First-principles data

hydroxylated monoclinic HfO2(001), with 7.6 bridging OH per nm², N atom (in C2H6HfN; bonded to 2 C and Hf) of the adsorbed product of the step O-H* + (O)2Hf(NMe2)2* → (O)3Hf(NMe2)* + HNMe2 (earlier: Hf(NMe2)4 binds at O-H and loses NMe2 as HNMe2, then the grafted group loses NMe2 as HNMe2 to another O-H), coverage 0.95 per nm² | r2SCAN ΔSCF on r2SCAN+rVV10 geometries (remark: its lab check passed, but had no case like this; the product may have lower forms) | N 1s BE (vs. E_vac of the adsorbate-free surface, one-point calibration to experiment): 402.35 eV